Computed values

SiGeO4 (space group F-43m, no. 216), 1:1 superlattice; LDA; computed band gap: 4.3 eV
Al2YLaO6 (space group R-3, no. 148), 2:2 superlattice; PBEsol; formation energy: -3.4 eV/atom
FeSeS (space group P21212), 2 + 2 superlattice; PBE; bulk modulus: 126 GPa
Pb2SeS (space group P4/nmm, no. 129), 2:2 superlattice; PBE; density: 7.621 g/cm³; mean distance to the nearest neighbour: 3.009 Å; lattice constant a: 4.323 Å; lattice constant c: 12.25 Å; mean distance from S to its 6 nearest neighbours: 3.038 Å; mean distance from Se to its 6 nearest neighbours: 3.080 Å
NbTaCu2O6 (space group R-3, no. 148), 1:1 superlattice; LDA; density: 7.720 g/cm³; mean distance to the nearest neighbour: 1.944 Å; lattice constant a: 5.114 Å; lattice constant c: 14.16 Å; mean distance from Nb to its 6 nearest neighbours: 1.991 Å; mean distance from Ta to its 6 nearest neighbours: 1.990 Å
AgNaCl2 (space group P4/nmm, no. 129), 2:2 superlattice; PBE; hole mass (harmonic mean over directions): 0.749 m_e
PbNbS2 (space group P6_3/mmc, no. 194); PBEsol; density: 7.104 g/cm³; mean distance to the nearest neighbour: 2.568 Å; lattice constant a: 3.336 Å; lattice constant c: 17.67 Å; mean distance from Nb to its 6 nearest neighbours: 2.463 Å
SnSSe, sheet, two layers, parallel, Se over Se; r2SCAN+D3(BJ) (remark: doubtful); ionization energy: 6.7 eV